[HSE06 hybrid DFT] 3C-silicon carbide, H_{i}–v_{Si} center, 3C host, spin-1 defect in charge state -1, symmetry close to C_3v: net spin on all the C atoms = 1.89 electrons, net spin on all the H atoms = 0.04 electrons, net spin on all the Si atoms = 0.08 electrons